r2SCAN meta-GGA predicts that 4H-SiC (P63mc) with V on 2.78% of the C sites (1.3×10²¹ cm⁻³) (periodic array of neutral dopants, site beside 4 Si (hexagonal), at the undoped r2SCAN lattice, site symmetry m, no spin-orbit coupling) (remark: not checked against measurements; another form is close in energy, and other methods may prefer it) has a dopant scattering strength for electrons 0.40 eV from the band edge at scattering vector 0.79 Å⁻¹, as rms matrix element times cell volume of 110 eV Å³.
r2SCAN meta-GGA gives Ga_Zn-doped MgZnO2 (Pmc2_1, 3.12% of Zn sites, 6.6×10^20 cm^-3) (ordered alloy supercell, periodic charge-neutral doping, pristine r2SCAN lattice constants, SOC not included) (remark: not checked against measurements) a dopant scattering strength for electrons 0.78 eV from the band edge at scattering vector 0.56 Å⁻¹, as rms matrix element times cell volume of 90 eV Å³.
LAK on r2SCAN+rVV10 geometries gives 2H-MoSe2 (P63/mmc) with W on 4.17% of the Mo sites (6.7×10²⁰ cm⁻³) (bulk layered crystal, periodic array of neutral dopants, at the undoped r2SCAN+rVV10 lattice, no spin-orbit coupling) (remark: not checked against measurements) a dopant scattering strength for electrons 0.01 eV from the band edge at scattering vector 0.63 Å⁻¹, as rms matrix element times cell volume of 6 eV Å³.
LAK on r2SCAN geometries predicts that GaAs (F-43m) with Sb on 6.25% of the As sites (1.4×10²¹ cm⁻³) (periodic array of neutral dopants, at the undoped r2SCAN lattice, no spin-orbit coupling) (remark: not checked against measurements) has a dopant scattering strength for electrons 0.41 eV from the band edge at scattering vector 1.11 Å⁻¹, as rms matrix element times cell volume of 43 eV Å³.
TASK on r2SCAN geometries gives tellurium-doped AlAs (F-43m) with a dopant concentration of 3.4×10²⁰ atoms/cm³ (1.56% of the arsenic replaced) (neutral dopants in a periodic supercell, undoped r2SCAN lattice parameters, without SOC) (remark: not checked against measurements) a dopant scattering strength for electrons 0.00 eV from the band edge at scattering vector 1.11 Å⁻¹, as rms matrix element times cell volume of 110 eV Å³.
LAK on r2SCAN geometries predicts that cubic SrTiO3 (Pm-3m) doped with Y on 3.7% of the Sr sites (6.2×10²⁰ cm⁻³) (neutral dopants in a periodic supercell, undoped r2SCAN lattice parameters, without SOC) (remark: not checked against measurements; forms that distort the whole host were lower) has a dopant scattering strength for electrons 0.04 eV from the band edge at scattering vector 0.54 Å⁻¹, as rms matrix element times cell volume of 2 eV Å³.
r2SCAN meta-GGA predicts that hafnium-doped Zn2SnO4 (P4122) (Hf on 3.12% of Zn sites, 7.7 × 10²⁰ Hf atoms per cm³) (neutral dopant in a periodic supercell, site coordinated by 6 O, undoped r2SCAN lattice parameters, without SOC) (remark: not checked against measurements) has a dopant scattering strength for electrons 1.11 eV from the band edge at scattering vector 0.63 Å⁻¹, as rms matrix element times cell volume of 59 eV Å³.